Calculated properties

Q: What does LDA give for AgMnI4 in C2 (remark: not the ground state)?
A: The theoretical band gap is 0.00 eV.

Q: What does mBEEF give for CoNi3Cu2 in No. 156 (+1.2% uniaxial deformation along [11-20])?
A: The theoretical band gap is 0.00 eV.

Task: estimate the r2SCAN0 result for MgHg7Te8 in No. 121.
Answer: theoretical band gap 0.90 eV

Q: What does PBEsol give for K3SeO4F in No. 140 (+1.5% [100]/[001] shear strain)?
A: The theoretical band gap is 4.09 eV.